When a neutral S vacancy (site 2 of 2) in Pb4S3Se (R-3m) (32-atom cell) is calculated with r²SCAN, the total magnetization of the cell is 0.000 μB and the largest single-site spin moment (m_max) is 0.000 μB.
We ran mBEEF on Bi substituting for Li in LiLa2FeO6 (R-3) (1 in 4) (remark: not the ground state) and found that its total magnetization of the cell is 14 μB and its largest single-site spin moment (m_max) is 3.287 μB.
When a V_Ga^0 center (site 3 of 4) in Ga4Al2BP7 (#160) (56 atoms/cell) is calculated with optB86b-vdW (remark: doubtful), the total magnetization of the cell is 1.06 μB.
We ran DFT-LDA on a C_P center in CsRbCd2P2 (#164) (1-in-8 replacement) (remark: doubtful) and found that its total magnetization of the cell is 0.224 μB and its largest single-site spin moment (m_max) is 0.096 μB.
We ran HSE06+D3(BJ) on a Te_I^0 center in ScTeI (#156) (27 atoms/cell) (remark: doubtful) and found that its total magnetization of the cell is 0.500 μB and its largest single-site spin moment (m_max) is 0.129 μB.
We ran OFR2 on a P_O center (site 3 of 4) in hexagonal YGaO3 (#185) (1-in-18 replacement) and found that its total magnetization of the cell is 1 μB and its largest single-site spin moment (m_max) is 0.254 μB.
When a Br_Se center in Cs2Pt3Se4 (#69) (1-in-16 replacement) is calculated with vdW-DF-cx, the total magnetization of the cell is 0.999 μB and the largest single-site spin moment (m_max) is 0.187 μB.
We ran LAK on a Cu_Si center in thortveitite-type Sc2Si2O7 (doped with 25% copper) and found that its total magnetization of the cell is 3 μB and its largest single-site spin moment (m_max) is 1.132 μB.
We ran DFT-LDA on a V_I^0 center (site 2 of 2) in CuGaCl2I2 (#1) (36 atoms/cell) and found that its total magnetization of the cell is 1 μB and its largest single-site spin moment (m_max) is 0.509 μB.
When a Si_Ni center in ilmenite NiTiO3 (#148) (1-in-8 replacement) is calculated with r²SCAN+rVV10 (remark: not the ground state), the total magnetization of the cell is 12 μB and the largest single-site spin moment (m_max) is 1.586 μB.
We ran r²SCAN on V substituting for Mo in BaMoO4 (I41/amd) (1 in 8) and found that its total magnetization of the cell is 1 μB and its largest single-site spin moment (m_max) is 0.252 μB.
We ran r²SCAN+D3(BJ)-ATM on a Bi_Ge center (site 2 of 3) in CaGeO3 wollastonite (#2) (1-in-6 replacement) and found that its total magnetization of the cell is 1 μB and its largest single-site spin moment (m_max) is 0.425 μB.